DFT results

[rev-vdW-DF2] 4-layer stack of BN in Ab Bc Cb Ba stacking, sites lettered from the bottom, anions in capitals (remark: not checked against measurements): VBM energy with the top-side vacuum level set to zero = -5.762 eV, conduction band minimum relative to the top vacuum level = -1.633 eV
[HSE06 on r2SCAN+rVV10 geometries] a stack of α-In2Se3-type In2S3 (fourfold side down), α-In2Se3-type In2S3 (fourfold side up) and α-In2Se3-type In2S3 (fourfold side down) (bottom to top) in AbBcA BcAaB AbBcA stacking, sites lettered from the bottom, anions in capitals (remark: not checked against measurements): valence band edge vs. the vacuum level above the top surface (at 0.39 of the way along Γ→K) = -7.659 eV, contribution of layer 1 from the bottom to the valence band maximum = 50 %, contribution of layer 2 from the bottom to the valence band maximum = 50 %, contribution of layer 3 from the bottom to the valence band maximum = 0.00 %, vacuum-aligned CBM at the Gamma point (top-side vacuum reference) = -5.896 eV, layer 1 character of the conduction-band minimum (bottom layer = 1) = 10 %
[rev-vdW-DF2] MoSSe/WSe2 bilayer (AbA BaB stacking, top layer ordered Se-Mo-S from the interface outward), sites lettered from the bottom, anions in capitals, strained to a common lattice (remark: not checked against measurements): VBM energy with the top-side vacuum level set to zero = -6.027 eV, conduction band minimum relative to the top vacuum level = -4.764 eV
[r2SCAN+rVV10] AbA CaC AbA polytype of 3-layer H-MoTe2, sites lettered from the bottom, anions in capitals (remark: not checked against measurements): valence band maximum at the Γ point with respect to the top-surface vacuum level = -5.052 eV, contribution of layer 1 from the bottom to the valence band maximum = 22 %, contribution of layer 2 from the bottom to the valence band maximum = 57 %, contribution of layer 3 from the bottom to the valence band maximum = 22 %, conduction-band minimum (CBM) located 0.60 of the way from Γ to K, measured from the upper-surface vacuum level = -3.963 eV, layer 1 character of the conduction-band minimum (bottom layer = 1) = 22 %
[rev-vdW-DF2 with spin-orbit coupling] monolayer H-MoTe2 on a polar monolayer of α-In2Se3, 2×2 on √3×√3 cells, rotated by 30°, the polar layer strained to fit, the polar layer's dipole away from H-MoTe2, which lies on its sixfold side (remark: not checked against measurements; rough, as the gap is nearly or fully closed): valence band maximum relative to the vacuum above (at K in the supercell's folded zone) = -4.965 eV, contribution of layer 1 from the bottom to the valence band maximum = 1 %, contribution of layer 2 from the bottom to the valence band maximum = 99 %, conduction band minimum at the supercell Γ point relative to the vacuum level above = -5.098 eV, layer 1 character of the conduction-band minimum (bottom layer = 1) = 73 %, layer 2 character of the conduction-band minimum (bottom layer = 1) = 27 %
[rev-vdW-DF2] 5-layer stack of WS2 in AbA CaC AbA CaC AcA stacking, sites lettered from the bottom, anions in capitals (remark: not checked against measurements): VBM energy with the top-side vacuum level set to zero = -5.329 eV, conduction band minimum relative to the top vacuum level = -4.258 eV
[r2SCAN+rVV10] a 4-layer stack of WSe2 in AbA BcB CaC BcB stacking, sites lettered from the bottom, anions in capitals (remark: not checked against measurements): valence band maximum at the Γ point with respect to the top-surface vacuum level = -5.067 eV, contribution of layer 1 from the bottom to the valence band maximum = 6 %, contribution of layer 2 from the bottom to the valence band maximum = 34 %, contribution of layer 3 from the bottom to the valence band maximum = 48 %, contribution of layer 4 from the bottom to the valence band maximum = 12 %, conduction-band minimum (CBM) located 0.53 of the way from Γ to K, measured from the upper-surface vacuum level = -3.778 eV
[rev-vdW-DF2] MoS2(1L)/Ga2S3(1L) stack (polar Ga2S3, α-In2Se3 prototype), 2×2 on √3×√3 cells, rotated by 30°, the polar layer strained to fit, the polar layer's dipole away from MoS2, which lies on its sixfold side (remark: not checked against measurements): VBM energy with the top-side vacuum level set to zero = -6.168 eV, conduction band minimum relative to the top vacuum level = -5.403 eV
[HSE06 on r2SCAN+rVV10 geometries] parallel two-layer stack with GaS (AbbA sites) below and HfS2 (CaB sites) above, sites lettered from the bottom, anions in capitals, strained to a common lattice (remark: not checked against measurements): valence band edge vs. the vacuum level above the top surface (at 0.20 of the way along Γ→K) = -6.631 eV, contribution of layer 1 from the bottom to the valence band maximum = 89 %, contribution of layer 2 from the bottom to the valence band maximum = 11 %, EC(M) − E_vac,top = -4.977 eV, layer 1 character of the conduction-band minimum (bottom layer = 1) = 0.00 %, layer 2 character of the conduction-band minimum (bottom layer = 1) = 100 %
[HSE06 on r2SCAN+rVV10 geometries] InSe(1L)/Ga2Te3(1L) stack (polar Ga2Te3, α-In2Se3 prototype), 1×1 on 1×1 cells, the polar layer strained to fit, the polar layer's dipole away from InSe, which lies on its sixfold side (remark: not checked against measurements): VBM energy at 0.26 of the Γ→M path referenced to the vacuum level above = -5.351 eV, contribution of layer 1 from the bottom to the valence band maximum = 100 %, contribution of layer 2 from the bottom to the valence band maximum = 0.00 %, EC(M) − E_vac,top = -4.760 eV, layer 1 character of the conduction-band minimum (bottom layer = 1) = 96 %, layer 2 character of the conduction-band minimum (bottom layer = 1) = 4 %
[HSE06 on r2SCAN+rVV10 geometries] SnS monolayer (SnS structure type), at -2% strain along the zigzag axis with the other axis held, relaxed from a polar start (remark: not checked against measurements): valence band maximum relative to the vacuum above (at 0.75 of the way from Γ to X) = -5.033 eV, conduction-band minimum (CBM) located 0.81 of the way from Γ to Y, measured from the upper-surface vacuum level = -2.974 eV
[DFT-LDA] AbC/AcB structure of antiparallel (AP) bilayer PtSe2, at -4% biaxial strain, sites lettered from the bottom, anions in capitals (remark: not checked against measurements): VBM energy with the top-side vacuum level set to zero = -5.149 eV, conduction band minimum relative to the top vacuum level = -4.703 eV
[GGA-PBEsol] single layer of NbOI2-type NbOBr2, at +4% strain along the halogen-bridged axis with the other axis held, relaxed from a polar start (remark: not checked against measurements): VBM energy with the top-side vacuum level set to zero = -5.552 eV, conduction band minimum relative to the top vacuum level = -4.878 eV
[HSE06 on r2SCAN+rVV10 geometries] an antiparallel bilayer of SnS2 on GaSe in AbbA BaC stacking, sites lettered from the bottom, anions in capitals, strained to a common lattice (remark: not checked against measurements): valence band edge vs. the vacuum level above the top surface (at 0.24 of the way along Γ→K) = -6.361 eV, contribution of layer 1 from the bottom to the valence band maximum = 94 %, contribution of layer 2 from the bottom to the valence band maximum = 6 %, EC(M) − E_vac,top = -5.046 eV, layer 1 character of the conduction-band minimum (bottom layer = 1) = 2 %, layer 2 character of the conduction-band minimum (bottom layer = 1) = 98 %
[HSE06 on r2SCAN+rVV10 geometries] a parallel bilayer of SnSe2 on ZrSe2 in AbC AbC stacking, sites lettered from the bottom, anions in capitals, strained to a common lattice (remark: not checked against measurements): valence band maximum at the Γ point with respect to the top-surface vacuum level = -6.249 eV, contribution of layer 1 from the bottom to the valence band maximum = 98 %, contribution of layer 2 from the bottom to the valence band maximum = 2 %, EC(M) − E_vac,top = -5.148 eV, layer 1 character of the conduction-band minimum (bottom layer = 1) = 50 %, layer 2 character of the conduction-band minimum (bottom layer = 1) = 50 %
[rev-vdW-DF2 with spin-orbit coupling] parallel bilayer of WSi2N4 on MoSi2N4 in AbBcBbA CaAbAaC stacking, sites lettered from the bottom, anions in capitals, strained to a common lattice (remark: not checked against measurements): valence band maximum at the Γ point with respect to the top-surface vacuum level = -5.379 eV, contribution of layer 1 from the bottom to the valence band maximum = 2 %, contribution of layer 2 from the bottom to the valence band maximum = 98 %, E_CBM at K w.r.t. the vacuum above the top surface = -3.984 eV, layer 1 character of the conduction-band minimum (bottom layer = 1) = 100 %, layer 2 character of the conduction-band minimum (bottom layer = 1) = 0.00 %
[rev-vdW-DF2 with spin-orbit coupling] AbC/AcB structure of antiparallel (AP) bilayer SnS2, at +4% biaxial strain, sites lettered from the bottom, anions in capitals (remark: not checked against measurements): valence band edge vs. the vacuum level above the top surface (at 0.43 of the way along Γ→K) = -6.842 eV, contribution of layer 1 from the bottom to the valence band maximum = 51 %, contribution of layer 2 from the bottom to the valence band maximum = 49 %, EC(M) − E_vac,top = -5.697 eV, layer 1 character of the conduction-band minimum (bottom layer = 1) = 30 %, layer 2 character of the conduction-band minimum (bottom layer = 1) = 70 %
[rev-vdW-DF2] 4-layer stack of InSe in AbbA BaaB AccA CaaC stacking, sites lettered from the bottom, anions in capitals (remark: not checked against measurements): VBM energy with the top-side vacuum level set to zero = -5.651 eV, conduction band minimum relative to the top vacuum level = -5.036 eV
[r2SCAN+rVV10] an 8-layer stack of MoSe2 in AbA BcB CaC AbA BcB CaC AbA BcB stacking, sites lettered from the bottom, anions in capitals (remark: not checked against measurements): valence band maximum at the Γ point with respect to the top-surface vacuum level = -5.304 eV, contribution of layer 1 from the bottom to the valence band maximum = 0.00 %, contribution of layer 2 from the bottom to the valence band maximum = 0.00 %, contribution of layer 3 from the bottom to the valence band maximum = 0.00 %, contribution of layer 4 from the bottom to the valence band maximum = 1 %, contribution of layer 5 from the bottom to the valence band maximum = 8 %
[r2SCAN+rVV10] MoSSe/MoSe2 bilayer (AbA BaB stacking, top layer ordered Se-Mo-S from the interface outward), sites lettered from the bottom, anions in capitals, strained to a common lattice (remark: not checked against measurements): valence band maximum at the Γ point with respect to the top-surface vacuum level = -6.031 eV, contribution of layer 1 from the bottom to the valence band maximum = 21 %, contribution of layer 2 from the bottom to the valence band maximum = 79 %, E_CBM at K w.r.t. the vacuum above the top surface = -4.721 eV, layer 1 character of the conduction-band minimum (bottom layer = 1) = 0.00 %, layer 2 character of the conduction-band minimum (bottom layer = 1) = 100 %
[DFT-LDA] a stack of MoS2, WS2 and WS2 (bottom to top) in AbA CaC AbA stacking, sites lettered from the bottom, anions in capitals, strained to a common lattice (remark: not checked against measurements): VBM energy with the top-side vacuum level set to zero = -5.412 eV, conduction band minimum relative to the top vacuum level = -4.364 eV
[rev-vdW-DF2 with spin-orbit coupling] 5-layer stack of MoS2 in AbA BcB CaC AcA CbC stacking, sites lettered from the bottom, anions in capitals (remark: not checked against measurements): valence band maximum at the Γ point with respect to the top-surface vacuum level = -5.606 eV, contribution of layer 1 from the bottom to the valence band maximum = 2 %, contribution of layer 2 from the bottom to the valence band maximum = 15 %, contribution of layer 3 from the bottom to the valence band maximum = 35 %, contribution of layer 4 from the bottom to the valence band maximum = 36 %, contribution of layer 5 from the bottom to the valence band maximum = 12 %
[HSE06 on r2SCAN+rVV10 geometries] monolayer H-MoTe2 on a polar monolayer of CuInP2S6, √3×√3 on 1×1 cells, rotated by 30°, the polar layer strained to fit, the polar layer's dipole towards H-MoTe2, which lies on its side with the Cu (remark: not checked against measurements): valence band maximum relative to the vacuum above (at Γ in the supercell's folded zone) = -5.224 eV, contribution of layer 1 from the bottom to the valence band maximum = 0.00 %, contribution of layer 2 from the bottom to the valence band maximum = 100 %, conduction band minimum at the supercell Γ point relative to the vacuum level above = -3.686 eV, layer 1 character of the conduction-band minimum (bottom layer = 1) = 0.00 %, layer 2 character of the conduction-band minimum (bottom layer = 1) = 100 %
[DFT-LDA] AbC/AcB structure of antiparallel (AP) bilayer HfSe2, at -2% biaxial strain, sites lettered from the bottom, anions in capitals (remark: not checked against measurements; rough, as the gap is nearly or fully closed): VBM energy with the top-side vacuum level set to zero = -5.282 eV, conduction band minimum relative to the top vacuum level = -5.342 eV